Simulation summary

| compound | system | theory | remark | distance from the B solute to the nearest N atom [angstrom] | Bader charge of solute B [e] | volume of the Voronoi polyhedron around the B solute [Å³] |
|---|---|---|---|---|---|---|
| B at the Ru/TiN coincidence phase boundary, (0001) plane of Ru against the N-terminated (111) plane of TiN | most stable site, one solute atom per 1.01 nm², matched at 16:13 surface cells, rotated by 13.9°, TiN strained by 0.3% and 0.3% | r2SCAN | an idealized interface, with no sites tried inside the TiN | 1.54 | 1.79 | 6.7 |